Simulation summary

Task: estimate the HSEsol result for MgHgSn2As2P2 in C2.
Answer: hole conductivity effective mass (directional harmonic mean) 0.164 mₑ and enthalpy of mixing ΔH<sub>mix</sub> from the I-4 end members MgHgSn<sub>2</sub>As<sub>4</sub> and MgHgSn<sub>2</sub>P<sub>4</sub> 3.484 meV/atom

Task: estimate the r²SCAN result for ZnSiSb2 in I-42d.
Answer: hole conductivity effective mass (directional harmonic mean) 0.124 mₑ

Task: estimate the HISS result for tetragonal Pb<sub>2</sub>InO<sub>3</sub>F in #129 (remark: doubtful).
Answer: hole conductivity effective mass (directional harmonic mean) 0.719 mₑ

Task: estimate the PBEsol result for orthorhombic GaAlPSb in #25 (remark: doubtful: the gap is so narrow that the bands may be inverted).
Answer: hole conductivity effective mass (directional harmonic mean) 0.151 mₑ

Q: What does r²SCAN give for SrAs2Se2S2 in P1 (remark: doubtful)?
A: The hole conductivity effective mass (directional harmonic mean) is 1.318 mₑ.

Task: estimate the HSE06 result for hexagonal YVN<sub>2</sub> in #194 (remark: doubtful: the gap is so narrow that the bands may be inverted).
Answer: hole conductivity effective mass (directional harmonic mean) 0.254 mₑ

Q: What does SOGGA give for AgRhS2 in R-3m?
A: The hole conductivity effective mass (directional harmonic mean) is 0.870 mₑ, the isotropic shear modulus μ (Hill approximation) is 24.39 GPa, the Hill-averaged Young's modulus is 68.00 GPa, the elastic stiffness constant C<sub>11</sub> is 137.2 GPa and the elastic stiffness constant C<sub>12</sub> is 64.40 GPa.

Task: estimate the PBEsol result for rhombohedral SbInF<sub>6</sub> in #148 (remark: doubtful).
Answer: hole conductivity effective mass (directional harmonic mean) 1.308 mₑ

Q: What does rVV10 give for monoclinic In<sub>2</sub>TeS<sub>4</sub> in #12?
A: The hole conductivity effective mass (directional harmonic mean) is 0.721 mₑ, the isotropic shear modulus μ (Hill approximation) is 10.36 GPa, the Hill-averaged Young's modulus is 26.66 GPa and the ν<sub>H</sub> is 0.286.

Task: estimate the r²SCAN result for La2SeSO6Cl2 in Pm (remark: doubtful).
Answer: hole conductivity effective mass (directional harmonic mean) 7.295 mₑ

Q: What does HSE06 give for K2LiIrBr6 in P-3m1 (remark: doubtful)?
A: The hole conductivity effective mass (directional harmonic mean) is 2.020 mₑ.

Task: estimate the PBEsol result for Ga3AlSeS5 in Cm.
Answer: hole conductivity effective mass (directional harmonic mean) 0.858 mₑ